First-principles data

Within a search for surface states (r2SCAN), CaSnN2 in Fd-3m (face: (1 0 0)) is found to have a calculated gap at the face of 1.59 eV.